BaNiAs (Pnma), (0 0 1) surface, spin-restricted by r2SCAN => surface energy 0.54 J/m²